DFT results

Fe6Ga2B [P-62m] by DFT (PBEsol) → mean spin polarisation of a current that phonons alone scatter 89 %, largest spin polarisation along any direction of a current that phonons alone scatter 92 %, size of the mean spin polarisation of a current that phonons alone scatter 89 %, phonon-limited resistivity at 300 K along the best direction 14.59 μΩ cm